Simulation summary

Formula & System & Method & Remark & Result \\
\hline
hydroxylated α-cristobalite SiO$_{2}$(101) (single silanols, 4.9 OH/nm²) & reaction O-WCl5* + NH3 → O-WCl4(NH2)* + HCl (co-reactant's ligand exchange; following O-H* + WCl6 → O-WCl5* + HCl; the grafted W is bonded to one O of the surface), simulation cell of area 1.63 nm² & r2SCAN+rVV10 & - & highest occupied level of the slab (before the step, relative to vacuum) -8.19 eV; lowest unoccupied level of the slab (before the step, relative to vacuum) -6.00 eV; highest occupied level of the slab (after the step, with any gaseous product gone, relative to vacuum) -7.73 eV; lowest unoccupied level of the slab (after the step, with any gaseous product gone, relative to vacuum) -5.23 eV \\
(001)-oriented silicon with a clean 2×1 surface & reaction SiHCl3(g) → SiCl3* + H* (dissociative adsorption) at facing atoms of two dimer rows (bare Si and bare Si), simulation cell of area 2.36 nm² & r2SCAN+rVV10 & a bare dimer is flat rather than buckled in some state; its k-points omit Γ, so the gap may be too wide & highest occupied level of the slab (before the step, relative to vacuum) -5.35 eV; lowest unoccupied level of the slab (before the step, relative to vacuum) -4.77 eV \\
Si$_{0.5}$Ge$_{0.5}$(100)(2×1) with two H per dimer (one on each atom) & etch step (*Ge)(*Si)(*SiH)Ge(OH) + H2O(g) + H2O(g) → (*Ge)(*Si)Ge(OH)2 + *SiH2 + H2O(g) (H2O breaking the Ge-Si dimer bond, with a second H2O as the proton's relay), at the Ge initially bonded to O (1.81 Å), Si (2.40 Å), Si (2.48 Å) and Ge (2.45 Å), breaking its 2.48 Å bond, 1.22 nm² cell & r2SCAN+rVV10 & its k-points omit Γ, so the gap may be too wide; one random arrangement of the alloy & highest occupied level of the slab (before the step, relative to vacuum) -5.05 eV; lowest unoccupied level of the slab (before the step, relative to vacuum) -3.40 eV; highest occupied level of the slab (after the step, with any gaseous product gone, relative to vacuum) -4.93 eV; lowest unoccupied level of the slab (after the step, with any gaseous product gone, relative to vacuum) -3.21 eV \\
(0001) face of β-Si$_{3}$N$_{4}$ bearing 6.0 NH$_{2}$ and 6.0 NH per 100 Å² & reaction N-InMe(NH2)* + NH3 → N-In(NH2)2* + CH4 (co-reactant's ligand exchange; following N-H* + InMe3 → N-InMe2* + CH4 and then N-InMe2* + NH3 → N-InMe(NH2)* + CH4; the grafted In is bonded to one N and two NH2 of the surface), simulation cell of area 1.50 nm² & r2SCAN+rVV10 & - & highest occupied level of the slab (before the step, relative to vacuum) -4.48 eV; lowest unoccupied level of the slab (before the step, relative to vacuum) -0.90 eV; change in the cell's outward dipole (at the transition state, from the surface before the step) -0.10 e Å \\